Calculated properties

solid Ti(C5Me5)(C5H12NO)(Me)2 (C5H12NO has SMILES CN([O-])C(C)(C)C), molecular solid crystallizing in P21/c, primitive cell containing 4 formula units by rev-vdW-DF2 => mean Ti-O bond length 1.912 Å, mean Ti-C bond length 2.339 Å, mean Ti-N bond length 2.207 Å, shortest intermolecular carbon–hydrogen contact distance 2.64 Å, closest intermolecular H···H contact 2.25 Å, shortest intermolecular oxygen–hydrogen contact distance 2.58 Å